Calculated properties

Crystal  Space group  System  Method  Remark  Result
wurtzite AlN doped with 27.1% Sc on the cation sites  -  single-domain (0001) epitaxial film, -1% biaxial strain, alloy modeled by one Al35Sc13N48 SQS  r2SCAN+rVV10  not checked against measurements  stress-form piezoelectric constant (e33) 1.93 C m⁻²; stress-form piezoelectric constant (e31) -0.74 C m⁻²; stress-form piezoelectric constant (e15) -0.34 C m⁻²; clamped-film piezoelectric coefficient e31,f -1.70 C m⁻²
sinoite (disilicon dinitride oxide)  -  N antisite on the O site adjacent to the O vacancy, charge -1, Cs symmetry, atom: the defect's N, with 2 Si as neighbours  r²SCAN  the structure may be metastable in r2SCAN  largest wavenumber from the one-atom partial Hessian (rest of the lattice frozen) 1163 cm^-1; middle principal Einstein frequency of the atom with the rest of the lattice held fixed 484 cm^-1; single-atom vibrational frequency in the softest direction with all other atoms frozen 306 cm^-1
gaseous AlOF2⁺  -  triplet, cation of: difluorooxoaluminium  ωB97X-D3(BJ)  -  harmonic frequency 1 of 6 (lowest to highest) 117 cm^-1; harmonic frequency 2 of 6 (lowest to highest) 201 cm^-1; harmonic frequency 3 of 6 (lowest to highest) 203 cm^-1; harmonic frequency 4 of 6 (lowest to highest) 404 cm^-1; harmonic frequency 5 of 6 (lowest to highest) 771 cm^-1; harmonic frequency 6 of 6 (lowest to highest) 1120 cm^-1
InGaZnO4 in a low-density amorphous state at 4.75 g/cm³  -  O atom (bonded to 1 In and 2 Ga; 2.76 Å from the defect) at interstitial H (charge -1; as a hydroxyl; nearest metals Zn at 2.6 Å, Zn at 2.6 Å, In at 2.7 Å, Ga at 2.8 Å and Ga at 3.1 Å)  HSE06 on r2SCAN geometries  such values missed their lab check; a learned potential made the glass; metals trap two of the electrons, and in HSE06 such forms are almost never as stable as charge +1  ¹⁷O quadrupole coupling constant (C_Q) 4.84 MHz
CpH adsorbed on bare Ir(111)  -  coverage 0.98 × 10¹⁴ cm⁻², molecular state  vdW-DF2  the same calculation in r2SCAN+rVV10 missed its lab check  adsorbate binding energy E_b (more negative = stronger binding) -0.96 eV
layer of atomic bromine adsorbed on silicon-terminated HfSi(210) (cell axes ordered b < c < a)  -  1.07 nm² surface supercell  optB88-vdW//rev-vdW-DF2  not checked against measurements; at best metastable in rev-vdW-DF2; may be far too high, as forms that rebuild the surface were set aside  adlayer formation energy per adsorbate at 11.2/nm², with gas-phase Br2 as the reference state -1.25 eV
amorphous SiO2 with 4.1×10¹⁴ OH/cm²  -  reaction [C6H4N3]* + MoO2Cl2 → Cl* + [C6H4N3]MoO2Cl at a full inhibitor layer of benzotriazole (bound by benzotriazole + OH* → C6H4N3* + H2O; 2.1 per nm²), less one molecule per cell,, 1.45 nm² surface unit cell  HSE06-D3(BJ)//r2SCAN+rVV10  not checked against measurements; one patch of a glass that a learned potential made; the reference layer relaxed to a lower form; the separated products may be too high; the slab has a lower form  E(separated products) − E(separated reactants) 0.83 eV
β-silicon nitride  -  As at the Si position, energetically preferred configuration in each charge state  r²SCAN  not checked against measurements  lowest eigenvalue of the elastic dipole tensor in charge state -3, with the Fermi level at the VBM (positive for lattice expansion) 9.8 eV; middle eigenvalue of the elastic dipole tensor, charge state -3, E_F at the valence band maximum (positive for lattice expansion) 15.6 eV; elastic dipole tensor, max. principal value (q = -3, E_F at VBM, > 0 for expansion) 20.7 eV
CoCp2 adsorbed on Ge(100)-(2×1), with one H on each dimer atom  -  coverage 0.78 × 10¹⁴ cm⁻², molecular state  HSE06-D3//r2SCAN+rVV10  not checked against measurements; the gap nearly closes, so it's sensitive to the cell and method  adsorbate binding energy E_b (more negative = stronger binding) -0.61 eV
wurtzite ZnO  P63mc  Sn on Zn's site next to Sn on Zn's site, charge +2, atom: Sn with 4 O at 2.02 to 2.15 Å, part of the defect  r2SCAN ΔSCF  such values missed their lab check, which had only other elements; less sure, as charge may have moved towards the hole  Sn 3d core-level shift with respect to Sn_Zn in the +2 charge state -0.93 eV; Sn 3d XPS shift due to final-state effects (referenced to tin substituting for zinc in the +2 charge state) -0.48 eV
vacancy-compensated Cd-doped Pca2₁ HfO2, Cd on 6.25% of cation sites and vacancies on 3.12% of O sites  -  stress-free, Hf30Cd2O62 SQS supercell, one configuration  LDA  not checked against measurements  B_H 223 GPa; isotropic aggregate shear modulus, (G_V + G_R)/2 104 GPa
the product complex of the gas-phase abstraction WF6 + SiH3 → WF5 + SiH3F  -  doublet  ωB97M-V//ωB97X-D3(BJ)  not checked against measurements; strong spin-orbit coupling is left out  enthalpy relative to the separated reactants at 298 K -199.4 kJ/mol
NiAl  Pm-3m  Au on Al's site  r²SCAN  not checked against measurements  heat of solution of gold (references: bulk Au and bulk Al) 1.51 eV
the reaction RhCp(CO)2(g) + 5/2 N2O(g) → Rh(s) + 3/4 CpH(g) + CO2(g) + 9/4 CO(g) + 5/2 N2(g) + 1/4 H2O(g)  -  -  ωB97M-V with measured sublimation enthalpies  this method missed its lab check  ΔH_rxn(298 K) -7.27 eV
isolated system of one neutral bromine atom and one neutral niobium atom  -  lowest state found, a positive value means Nb is the positive end of the dipole  scalar-relativistic r2SCAN  -  μ at 0.3 Å separation -3.46 D; μ at 0.35 Å separation 1.01 D; μ at 0.4 Å separation 0.58 D; μ at 0.45 Å separation 0.12 D; μ at 0.5 Å separation -1.12 D; μ at 0.6 Å separation -2.86 D
ScF3(100) at its sixfold site  -  reaction Sc* + 3 F* + 2 CH4(g) → Sc vacancy + ScF(CH3)2(g) + 2 HF(g) at a top Sc atom (originally bonded to 6 F), 1.62 nm² cell  ωB97M-V//r2SCAN+rVV10  r2SCAN+rVV10 missed its lab check on which materials etch; includes a rearrangement of the surface; the vacancy's form may be peculiar to r2SCAN+rVV10  overall energy of reaction per atom etched 9.81 eV